formula & space group & functional & result \\
\hline
orthorhombic Y2PdZnAl4 & Amm2, no. 38 & AM05 & average DOS within approximately ±0.2 eV of the Fermi level 0.359 states/eV per atom \\
rhombohedral Ti2CoAl3 & R-3m, no. 166 & r²SCAN & atomic volume 15 Å3/atom \\